CuInMgPt (F4̄3m, #216), Ni-for-Cu substitution, 1 in 8 by DFT (r2SCAN) → substitution energy 0.0 eV
tiemannite (HgSe), Ca-for-Hg substitution, 1 in 16 by r2SCAN+SOC → substitution energy -3.2 eV